[rev-vdW-DF2] the reaction ring-C6* → chain-C6* on Si-terminated TaSi2(10-12), chain-C6: a chain of bare carbon atoms, ring-C6: a ring of bare carbon atoms (remark: not checked against measurements; the surface itself rearranges): ΔE_r (each adsorbed species calculated separately) = -1.02 eV
[ωB97M-V//r2SCAN+rVV10] β-Si3N4(0001) with 6.0 OH and 6.0 NH per nm², reaction O-H* + HfCp(NMe2)3 → O-Hf(C5H5)(NMe2)2* + HNMe2 (HfCp(NMe2)3 = (cyclopentadienyl)tris(dimethylamido)hafnium), 1.50 nm² cell (remark: not checked against measurements; the slab has a lower form): reaction energy from the separated reactants to the separated products = -1.68 eV
[r2SCAN+rVV10//rev-vdW-DF2] the reaction CHCCHCCCHCHO* → CHCCHCCCHCO* + H* on Ru(10-11) (remark: not checked against measurements): ΔE_r (each adsorbed species calculated separately) = -0.70 eV
[rev-vdW-DF2] the reaction SiHN(C(CH3)(NCH(CH3)2))(CH(CH3)2)* → iPr-amd* + SiH* on Ni/Si-terminated NiSi(111), iPr-amd: N,N'-diisopropylacetamidinate (remark: not checked against measurements; the surface itself rearranges): ΔE_r (each adsorbed species calculated separately) = -0.76 eV
[r2SCAN+rVV10] amorphous Hf2Si2O5N2, reaction Si-N + HF → Si-F + H-N of one molecule with one Si-N bond, mean over 2 typical bonds (remark: this method missed its lab check on reaction energies; a learned potential made the glass; the search is unsure in glasses with a metal; many such bonds gave no path; at some sites the attacked bond doesn't fully break): ΔE_r with respect to the isolated gas molecule and the empty glass host (exothermic if < 0) = -0.49 eV
[rev-vdW-DF2] MoCl5(a) → MoCl4(a) + Cl(a) on the Mo(110) surface with a preadsorbed boron density of 23.2 atoms/nm², 1.12 nm² cell (remark: this method puts whole depositions too far uphill; an adsorbed state may be short-lived): ΔE_r (each adsorbed species calculated separately) = -3.39 eV
[r2SCAN+rVV10//rev-vdW-DF2] reaction H2* + Cl* → HCl* + H* on Al-terminated θ-CuAl2(001) precovered with 9.6 Cl per nm², 1.46 nm² cell (remark: not checked against measurements; the surface itself rearranges; an adsorbed state may be short-lived; the layer has a lower arrangement that the search missed; may include a further rebuilding of the surface): ΔE_r (each adsorbed species calculated separately) = 0.60 eV
[optB88-vdW//rev-vdW-DF2] reaction cyclo[CH2CH2CH2CH2CH]* → cyclo[CH2CH2CH2CHCH]* + H* on Si-terminated NiSi2(111) (remark: not checked against measurements): ΔE_r (each adsorbed species calculated separately) = 0.36 eV